| Formula | Case | Method | Remark | Result |
|---|---|---|---|---|
| otherwise H-passivated Si(001)-(2×1) surface | band of the symmetric N-H stretch of NH2 bonded to Ge (one mode per cell) at the reacting site after the step NH3(g) → NH2* + H* (at the two atoms of one dimer (bare Ge and bare Ge)), in-plane cell area of 2.4 nm² | rev-vdW-DF2 | not checked against measurements; the product may have lower forms | per-cell infrared absorption intensity for light polarized normal to the surface 2.0 km/mol |
| amorphous SiO₂ with 4.1 OH/nm² | band of the bend of OH bonded to Si (mixed with the Si-O stretch of OH bonded to Si; the 3rd highest in wavenumber of 3 such; 2 modes per cell) at the reacting site before the step O-H* + SiH3(NiPr2) → O-SiH3* + HNiPr2, in-plane cell area of 1.5 nm² | rev-vdW-DF2 | not checked against measurements; one small patch, and a learned potential made the glass; less sure, as it couples to atoms that were held | per-cell infrared absorption intensity for light polarized normal to the surface 90 km/mol |
| (0001) surface of β-Si₃N₄ bearing 6.0 NH₂ and 6.0 NH per square nanometer | band of the antisymmetric C-H stretch of CH3 bonded to N (the 3rd highest in wavenumber of 3 such; 4 modes per cell) at the reacting site after the step N-H* + HfCp(NMe2)3 → N-Hf(C5H5)(NMe2)2* + HNMe2, in-plane cell area of 1.5 nm² | r2SCAN+rVV10 | not checked against measurements; the product may have lower forms | per-cell infrared absorption intensity for light polarized normal to the surface 29 km/mol |
| (2×1)-reconstructed Si₀.₅Ge₀.₅(100) surface with each dimer atom capped by a single H | band of the bend of GeH bonded to two Ge and Si (mixed with the bend of GeH bonded to Ge and two Si; 2 modes per cell), in-plane cell area of 1.2 nm² | DFT-PBEsol | not checked against measurements; one random arrangement of the alloy; rough, from few k-points | infrared band strength per cell, summed over the two in-plane axes 510 km/mol |